{"compound": "Y3Ni2Al7", "space_group": "R-3m, No. 166", "method": "r2SCAN", "N_4d(EF) of Y in states/(eV·Y atom)": 0.78, "N_3d(EF) of Ni in states/(eV·Ni atom)": 0.39, "N_3p(EF) of Al in states/(eV·Al atom)": 0.25}
{"compound": "Sr4Mn3O10", "space_group": "Cmce, No. 64", "method": "r2SCAN+U", "E_hull [meV atom⁻¹]": 4, "volumetric mass density [g/cc]": 5.24}
{"compound": "CoGe4", "space_group": "I4/mmm, No. 139", "method": "r2SCAN", "formation energy from the elements [eV/atom]": 0.10}
{"compound": "Sr2Pd5Si3", "space_group": "Ibam, No. 72", "method": "r2SCAN", "L* value": 82, "a* value": 1, "b*": 13, "C*": 13}